First-principles data

Crystal, Space group, Case, Method, Remark, Result
W₃Al, Pm-3n, on the lattice of V3Al, rVV10, -, density of states within about 0.2 eV of the Fermi level 0.364 states/eV per atom
W₂Mo₂S₅Se₃, -, "sheet, +3.6% uniaxial strain in its plane, at right angles to a shortest lattice vector", MS2, -, hole mass (harmonic mean over directions) 2.121 m_e
rhombohedral BaTiO₃, -, -, rigid-ion Morse (force field), doubtful, lowest optical phonon at the zone centre (negative if imaginary) 191.6 cm⁻¹
Pb₂ZrHfO₆, Amm2, -, DFT (PBEsol), doubtful, hole mass (harmonic mean over directions) 0.557 m_e
VPtSSe3, P3m1, -1.6% biaxial strain in the (0001) plane, DFT-LDA, -, net magnetic moment 0.2 μB per atom
ordered Sc₀.₅Al₀.₅N, R-3m, +2% biaxial strain in the (0001) plane, DFT-LDA, -, lattice constant a 3.062 Å; lattice constant c 29.14 Å; density 4.210 g/cm³; mean distance to the nearest neighbour 2.130 Å; shortest distance from N to its first shell of neighbours 2.087 Å; longest distance from N to its first shell of neighbours 2.194 Å
YPtSn, F-43m, -, DFT (PBEsol), -, elastic constant C44 29.14 GPa; Poisson's ratio (Hill average) 0.348; longitudinal speed of sound in a polycrystal 4.000 km/s; transverse speed of sound in a polycrystal 1.931 km/s; elastic Debye temperature 225.3 K
L10 FePd, P4/mmm, -, EAM (force field), without LO-TO splitting, highest zone-center phonon frequency 243 cm⁻¹